At the DFT-HSE06 level, RhSeI [P21/m] shows a theoretical layer band gap of 1.89 eV. At the DFT-HSE06 level, Ge on Mg's site in MgGeP2 [I-42d] shows a transition level above valence band (+2/+1) of 1.11 eV, a transition level below conduction band (+2/+1) of 1.00 eV, a transition level above valence band (+1/0) of 1.33 eV and a transition level below conduction band (+1/0) of 0.78 eV. According to r2SCAN with HSE06 band edges, Rb vacancy in RbNa2BO3 [Pmmn] (remark: further charges may be stable) has a transition level above valence band (0/-1) of 1.42 eV and a transition level below conduction band (0/-1) of 3.43 eV. At the DFT-r2SCAN level, the (101) face of gadolinium iron silicide GdFe2Si2 [I4/mmm] (terminated by Gd over Fe) shows a work function of 2.37 eV.